Computed values

transition-state theory on r2SCAN+rVV10 predicts that the reaction [C4H9S]* + RuCpEt(CO)2 → [C4H9S]Ru(C5H5)Et(CO)* + CO (RuCpEt(CO)2 = dicarbonyl(cyclopentadienyl)(ethyl)ruthenium) at a full inhibitor layer of butanethiol (bound by BuSH → C4H9S* + ½ H2; 5.6 per nm²), less one molecule per cell, on bare TiN(100) surface (1.78 nm² supercell, gas pressure 10 Pa) (remark: not checked against measurements; a higher saddle may lie on the way; from a constrained structure, not a true saddle; its electronic state is in doubt; other bonds change too; the reference layer relaxed to a lower form; with estimated vibrations) has a log10 of the rate constant of the reverse reaction in s⁻¹ at 250 °C of 2.7.
transition-state theory on r2SCAN+rVV10 gives the reaction MoOCl4 → MoOCl3* + Cl* on a-HfO2 (6.7 OH/nm²) (1.19 nm² supercell, gas pressure 10 Pa) (remark: this method missed its lab check on sticking probabilities; a lower path may exist; a proton moves first, over the path's highest saddle; includes a rearrangement of the surface; one patch of a glass that a learned potential made; other bonds change too) a log10 of the site-normalized net reaction rate in s⁻¹ at 150 °C, with competing channels neglected of 3.1, a log10 of the site-normalized net reaction rate in s⁻¹ at 250 °C, with competing channels neglected of 2.4, a log10 of the site-normalized net reaction rate in s⁻¹ at 350 °C, with competing channels neglected of 2.0 and a log10 of the site-normalized net reaction rate in s⁻¹ at 450 °C, with competing channels neglected of 1.6.